DFT results

r2SCAN on HSE06 geometries run on wurtzite ZnO, N_i defect, charge 0, spin 1/2, about Cs symmetry, nucleus: Zn with 1 N at 1.94 Å and 3 O at 1.97 to 1.99 Å, 1.94 Å from the atom with the most spin finished: ⁶⁷Zn quadrupolar coupling constant CQ = -12.2 MHz, net unpaired spin inside the atomic Voronoi polyhedron = 0.012 electrons